Computed values

compound	symmetry	system	theory	length of the most stretched Hf–O bond at 11.3% shear strain [Å]	length of the most stretched Hf–O bond at 12.2% shear strain [Å]
HfO2	P21/c	baddeleyite structure, axes a < b < c, β = 100°, in shear on (110) along [00-1], other stresses relaxed	DFT-r2SCAN	2.488	2.570